Calculated properties

When the reaction [C4H9S]* + Ta(NtBu)(NMe2)3 → NMe2* + [C4H9S]Ta(NtBu)(NMe2)2 (Ta(NtBu)(NMe2)3 = (tert-butylimido)tris(dimethylamido)tantalum) at a full inhibitor layer of butanethiol (bound by BuSH → C4H9S* + ½ H2; 5.9 per nm²), less one molecule per cell, on clean (110) facet of Mo (1.54 nm² supercell, gas pressure 10 Pa) is calculated with transition-state theory on rev-vdW-DF2//r2SCAN+rVV10 (remark: not checked against measurements; a structure isn't fully relaxed; a surface atom is drawn up, over an unknown barrier; from a constrained structure, not a true saddle; its electronic state is in doubt; with estimated vibrations), the log10 k<sub>fwd</sub> (k<sub>fwd</sub> in s⁻¹, adsorbed reactant) at 250 °C is -54.6.